Calculated properties

- PtOs5 [Cmmm]: r²SCAN bulk modulus 393 GPa
- CdZn2Se3 [Imm2]: r2SCAN+rVV10 bulk modulus 63 GPa
- SiAs4Se8 [F-43m]: r2SCAN+rVV10 bulk modulus 41 GPa
- Rh2Ac3 [R-3c]: r²SCAN bulk modulus 44 GPa